Computed values

With harmonic transition-state theory on rev-vdW-DF2, we obtain for the reaction NH3* → NH2* + H* on Ru(10-15) precovered with 1.2 dmpd per nm² (1.69 nm² cell, dmpd: 2,4-dimethylpentadienyl) (remark: this method missed its lab check on clean surfaces' barriers; any barrier to entering the layer is left out) a log10 of the reaction probability per collision from the gas (300 °C, if the layer doesn't block it) of -0.1.